crystal; space group; method; result
monoclinic SrLaMnNbO6; Pc, No. 7; HSE; "free path beyond which half of the heat is carried at 300 K by the Boltzmann equation in HSE06 34.1 nm; share of the heat-carrying phonons' scattering that is by four-phonon collisions at 300 K by the Boltzmann equation in HSE06 6.9 %"
rhombohedral Ba3LaLu2ScO9; R3, No. 146; HSE; "free path beyond which half of the heat is carried at 300 K by the Boltzmann equation in HSE06 35.2 nm; mean lattice thermal conductivity with one isotope of each element at 300 K by the Boltzmann equation in HSE06 1.85 W/(m K); share of the heat-carrying phonons' scattering that is by four-phonon collisions at 300 K by the Boltzmann equation in HSE06 17.0 %"
PdCrF6; P-1; HSE; "free path beyond which half of the heat is carried at 300 K by the Boltzmann equation in HSE06 28.0 nm; share of the heat-carrying phonons' scattering that is by four-phonon collisions at 300 K by the Boltzmann equation in HSE06 6.5 %"
Cu3GeTa2NbO11; C2221; HSE; "free path beyond which half of the heat is carried at 300 K by the Boltzmann equation in HSE06 26.3 nm; mean lattice thermal conductivity with one isotope of each element at 300 K by the Boltzmann equation in HSE06 2.10 W/(m K); share of the heat-carrying phonons' scattering that is by four-phonon collisions at 300 K by the Boltzmann equation in HSE06 26.0 %"
orthorhombic CaV4O10; Pmm2, No. 25; HSE; "free path beyond which half of the heat is carried at 300 K by the Boltzmann equation in HSE06 13.4 nm; share of the heat-carrying phonons' scattering that is by four-phonon collisions at 300 K by the Boltzmann equation in HSE06 16.8 %"
CrF2; P21/c; HSE; "free path beyond which half of the heat is carried at 300 K by the Boltzmann equation in HSE06 9.1 nm; share of the heat-carrying phonons' scattering that is by four-phonon collisions at 300 K by the Boltzmann equation in HSE06 15.6 %"
orthorhombic AlV3O6F2; Pmmn, No. 59; HSE; "free path beyond which half of the heat is carried at 300 K by the Boltzmann equation in HSE06 43.2 nm; share of the heat-carrying phonons' scattering that is by four-phonon collisions at 300 K by the Boltzmann equation in HSE06 3.8 %"
paracelsian (barium aluminosilicate); -; HSE; "free path beyond which half of the heat is carried at 300 K by the Boltzmann equation in HSE06 35.8 nm; share of the heat-carrying phonons' scattering that is by four-phonon collisions at 300 K by the Boltzmann equation in HSE06 8.1 %; lattice thermal conductivity in its best direction at 300 K by the Boltzmann equation in HSE06 3.49 W/(m K)"